Computed values

- triclinic Ga2Al2S2Te3Se in No. 1: HSE06 calculated bandgap energy 2.80 eV
- orthorhombic Pt3Cd in No. 65, using the Pt3In cell parameters: HSE06 calculated bandgap energy 0.00 eV
- orthorhombic GeSi3C3Sn in No. 38: r²SCAN volume 14.0 Å3/atom
- Co3Cu in P4/mmm: LDA min. optical phonon freq. at Γ (imag. as negative) 154.9 1/cm